First-principles data

- Ti$_{3}$O$_{13}$P$_{3}$ in P2$_{1}$/m: r2SCAN, harmonic lowest Γ-point optical phonon frequency (r2SCAN, negative if imaginary) 40 cm⁻¹, highest Γ-point phonon frequency without LO-TO splitting (r2SCAN) 1168 cm⁻¹, lowest cell-doubling phonon frequency (r2SCAN, negative if imaginary) 11 cm⁻¹, max. imag. phonon freq. (r2SCAN, listed as negative, 0 if none) 0 cm⁻¹, max. phonon freq. (r2SCAN) 1198 cm⁻¹, centre of gravity of the r²SCAN vibrational density of states 490 cm⁻¹
- DySbTe$_{3}$ in R3m: r2SCAN+rVV10 (remark: without LO-TO splitting) maximum zone-center phonon frequency (no LO-TO splitting) 176 cm⁻¹
- V$_{3}$B$_{2}$ in P4/mbm: r²SCAN calculated density 5.93 g cm⁻³, energy above the convex hull of competing phases -61 meV atom⁻¹, cohesive energy of the solid 6.08 eV/atom, electronic density of states at the Fermi level N(E$_{F}$) 0.31 per eV per atom; vs expt.: density 5.83 g/cm³ (X-ray)
- Mn$_{6}$ScSi$_{6}$ in P6/mmm, j: 1.0, double counting: fixed, bands: r2scan, kelvin: 600: r2SCAN+DMFT at 600 K with J = 1 eV and a fixed double counting, paramagnetic, with an assumed rate for phonons DMFT resistivity in the paramagnetic state at 600 K 152 μΩ-cm, paramagnetic DMFT Seebeck coefficient at 600 K -3 uV/K
- Ta$_{2}$SrN$_{4}$ in Cmcm: HSE calculated E$_{g}$^dir 1.42 eV
- GaCo$_{3}$Fe$_{2}$ in P-3m1: r²SCAN ΔH$_{f}$ -0.24 eV/atom
- C49 hafnium digermanide: the Boltzmann equation for a metal (r2SCAN, scaled by Ziman's formula, with PBEsol's spin-orbit correction) electrical resistivity due to phonon scattering at 77 K in the Ziman approximation, using r2SCAN with any correction for spin-orbit interaction 4.56 μΩ-cm
- LiSn4Se5 in I4/m: r2SCAN+rVV10, from the optical spectrum ħω_p (Drude) 3.40 eV
- Sn2Se3 in P-3m1: rev-vdW-DF2 ΔH$_{f}$ -0.39 eV/atom
- InScTe$_{3}$ in Cmc2$_{1}$, carriers: electrons, per-atom: 0.05: r²SCAN r2SCAN-calculated critical temperature for superconductivity at an electron doping level of 0.05 per atom 0.0 K, anisotropic T$_{c}$ at a doping of 0.05 electrons per atom (r2SCAN) 0.0 K, electron-phonon coupling strength calculated with r2SCAN for 0.05 added electrons per atom 0.23, logarithmic average phonon frequency ω$_{log}$ at a doping of 0.05 electrons per atom in r2SCAN 9.9 meV
- Cu5O2(AsO4)2 in P-1: HSE (remark: with a line 94% as strong at 810 cm⁻¹) HSE06 frequency of the most intense IR mode 482 cm⁻¹
- Co$_{7}$Ti$_{4}$Ge$_{6}$ in Im-3m: r²SCAN volume 13.0 Å³/atom